Computed values

formula, space group, case, method, third-order anharmonic force in classically sampled thermal configurations as a percent of the harmonic force, percentage contribution of four-phonon processes to the scattering of heat-carrying phonons, percentage contribution of tunneling to thermal conductivity
Ga4GeSb2Te, I-42m, at 600 K, r2SCAN+rVV10, 25, 20, 2
TaVO4, P2/c, T/K = 300, r2SCAN+U, 15, 3, 3
Sr2BN2F, Pnma, at 600 K, r2SCAN, 25, 29, 27
AuInS, P2_1/c, T/K = 300, r2SCAN, 20, 9, 1
BaTi4(PO4)6, R-3, at 300 K, r2SCAN, 12, 17, 34
Y3Ge5, Fdd2, T/K = 300, r2SCAN, 20, 12, 24
Bi3InSe6, R3m, T/K = 300, r2SCAN+rVV10, 20, 11, 17
scheelite-type YVO4, I41/a, at 600 K, r2SCAN, 20, 7, 16
CuHg2BS4, I-4, T/K = 300, r2SCAN, 20, 29, 18
Li2MoO3(TeO3), P21/c, at 300 K, r2SCAN, 15, 9, 22
FeAlO3, Pna21, at 300 K, r2SCAN+U, 14, 5, 10
Ba3(BO3)P, P6_3/mmc, T/K = 300, r2SCAN, 15, 10, 9
V5Se4, C2/m, at 600 K, r2SCAN, 24, 7, 4
AgMg2InS4, I-42m, at 300 K, r2SCAN, 22, 24, 5
AuSbO3, C2/m, at 600 K, r2SCAN, 20, 24, 3
ordered W0.5Mo0.5TeS, P-6m2, T/K = 600, r2SCAN+rVV10, 19, 10, 0.00
CaMnTeO6, P312, T/K = 600, r2SCAN+U, 19, 7, 5
MnCr2F8, I-42m, T/K = 600, r2SCAN+U, 24, 24, 28
AlTaO4, C2/m, T/K = 600, r2SCAN, 17, 7, 7
Cu2HgSnTeS3, Cm, T/K = 300, r2SCAN, 24, 30, 6
KBiO2, C2/c, T/K = 300, r2SCAN, 20, 10, 8
vacancy-ordered double perovskite Cs2SnBr6, -, T/K = 300, r2SCAN+rVV10, 24, 19, 16
SrLaFeSnO6, Pc, T/K = 600, r2SCAN+U, 21, 13, 30
MgTi2O5, Cmcm, T/K = 600, r2SCAN, 21, 33, 32
Sr3HoRhO6, R-3c, T/K = 600, r2SCAN, 20, 9, 18
Nd3Si2O8Cl, Pnma, at 300 K, r2SCAN, 14, 4, 8
Ca3AlP3, Cmce, at 300 K, r2SCAN, 18, 7, 13
(VO)2P2O7, Pbcn, at 300 K, r2SCAN+U, 13, 9, 8
EuClF, P4/nmm, T/K = 600, r2SCAN, 28, 14, 10
SrWON2, Pca2_1, T/K = 300, r2SCAN, 13, 7, 8
Ba2WN3, P-1, T/K = 600, r2SCAN, 22, 13, 19
Cr5Ge3, I4/mcm, T/K = 600, r2SCAN, 28, 17, 37